Calculated properties

We ran HSE06 hybrid DFT on an O vacancy near the interface of orthorhombic HfO$_{2}$(100) on amorphous SiO$_{2}$ (5.8 Å from interface 1 on the orthorhombic HfO$_{2}$ side, site coordinated by 3 Hf) (remark: one site in one model; this method missed its lab check) and found that its defect charge transition energy (-1/-2) above the valence band edge of orthorhombic HfO$_{2}$ is 5.33 eV, its trap depth ε(-1/-2) below the o-HfO$_{2}$ CBM is 0.70 eV, its (-1/-2) charge transition level above the VBM of amorphous SiO$_{2}$ is 5.92 eV and its trap level (-1/-2) below E$_{C}$ of a-SiO$_{2}$ is 1.55 eV. We ran r2SCAN meta-GGA on a complex of a substitutional carbon atom and a substitutional carbon atom in diamond-cubic germanium (spin state with total moment 0 μB for defect charge -2 and 1 μB for defect charge -3, metastable form of the defect at charge -2) (remark: a lower electronic state was found; the pair isn't bound at some charges; such barriers missed their lab check, and real ones can be far lower) and found that its E$_{b}$,n (classical, CC diagram, q = -2 before capture) is 0.02 eV and its Marcus activation energy for electron capture by the defect in charge state -2 is 0.02 eV.